DFT results

We ran HSE06 on r²SCAN geometries on an In atom (bonded to 6 O; 3.66 Å from the defect) at an O vacancy holding one H (charge -1; as H on metal; the missing O was bonded to 3 In and 1 Ga; nearest metals Ga at 1.9 Å, In at 2.6 Å, In at 2.7 Å, In at 3.1 Å and Ga at 3.2 Å) in amorphous InGaZnO4 of low density (5.53 g/cm³) (remark: such values missed their lab check, which had only other elements; a learned potential made the glass; metals trap two of the electrons, and in HSE06 such forms are almost never as stable as charge +1; includes a lasting rearrangement of the glass) and found that its indium-115 quadrupolar coupling C_Q is 260 MHz.